a-SiO2 slab with 4.1 surface OH per nm², reaction O-H* + AlCl3 → O-AlCl2* + HCl at a full inhibitor layer of (dimethylamino)trimethylsilane (bound by SiMe3(NMe2) + H* → SiC3H9* + C2H7N; 2.8 per nm²), less one molecule per cell,, supercell area 1.45 nm², p_gas = 10 Pa | transition-state theory on r2SCAN+rVV10 (remark: not checked against measurements; one patch of a glass that a learned potential made; the slab has a lower form; with estimated vibrations) | log10 of the desorption rate constant of the gaseous product in s⁻¹ at 250 °C 12.6 | log10 of the reaction probability per surface collision at 250 °C 0.0